Calculated properties

compound  symmetry  functional  remark  result
RbLiZnS₂  No. 119  HSE06 hybrid DFT  -  theoretical minimum vertical gap between the valence and conduction bands 3.70 eV; theoretical Eg (with SOC) 3.67 eV
MnTaNbO₆  No. 18  HSE06 hybrid DFT  -  theoretical minimum vertical gap between the valence and conduction bands 3.71 eV; theoretical Eg (with SOC) 3.65 eV
Rb3Dy3HfS8  R-3m  r2SCAN+rVV10  4f levels left out  theoretical minimum vertical gap between the valence and conduction bands 2.26 eV
Ac2FeN3  Immm  HSE06 hybrid DFT  -  theoretical minimum vertical gap between the valence and conduction bands 1.00 eV; theoretical Eg (with SOC) 0.68 eV
Na5SbS4Br2  Amm2  HSE06 hybrid DFT  -  theoretical minimum vertical gap between the valence and conduction bands 3.52 eV; theoretical Eg (with SOC) 3.37 eV; theoretical lowest direct energy gap with spin–orbit effects 3.52 eV
Hg2CdTe3  Cc  HSE06 hybrid DFT  -  theoretical minimum vertical gap between the valence and conduction bands 0.48 eV; theoretical Eg (with SOC) 0.17 eV; theoretical lowest direct energy gap with spin–orbit effects 0.17 eV
K₂Mg₂Ge₂O₇  No. 162  r2SCAN meta-GGA  -  theoretical minimum vertical gap between the valence and conduction bands 4.38 eV
Rb₂CaPuO₆  No. 225  HSE06 hybrid DFT  -  theoretical minimum vertical gap between the valence and conduction bands 2.44 eV; theoretical Eg (with SOC) 2.03 eV; theoretical lowest direct energy gap with spin–orbit effects 2.04 eV
SrAgScSe₃  No. 12  HSE06 hybrid DFT  -  theoretical minimum vertical gap between the valence and conduction bands 1.27 eV; theoretical Eg (with SOC) 1.17 eV
C₃₁H₃₂BrN₃O₃  No. 1  HSE06 hybrid DFT  -  theoretical minimum vertical gap between the valence and conduction bands 3.92 eV; theoretical Eg (with SOC) 3.92 eV
Sr₃ThS₇  No. 44  r2SCAN+rVV10  -  theoretical minimum vertical gap between the valence and conduction bands 1.78 eV; theoretical Eg (with SOC) 1.75 eV
Ba3EuI8  I4/mmm  HSE06 hybrid DFT  -  theoretical minimum vertical gap between the valence and conduction bands 3.50 eV; theoretical Eg (with SOC) 3.19 eV
K₂CrTe₃O₁₂  No. 12  HSE06 hybrid DFT  -  theoretical minimum vertical gap between the valence and conduction bands 2.51 eV; theoretical Eg (with SOC) 2.32 eV
LaMgInSe3  Cmcm  HSE06 hybrid DFT  -  theoretical minimum vertical gap between the valence and conduction bands 2.27 eV; theoretical Eg (with SOC) 2.18 eV
LaAc3N4  Cmmm  HSE06 hybrid DFT  -  theoretical minimum vertical gap between the valence and conduction bands 0.53 eV; theoretical Eg (with SOC) 0.17 eV; theoretical lowest direct energy gap with spin–orbit effects 0.17 eV
KNiH₉C₂O₁₀  No. 2  HSE06 hybrid DFT  -  theoretical minimum vertical gap between the valence and conduction bands 6.34 eV